First-principles data

Crystal & Symmetry & Case & Theory & Energy of substitution [eV] \\
\hline
TiW & Cmmm & Hf substituting for Ti, 1 in 16 & DFT (PBEsol) & 0.45 \\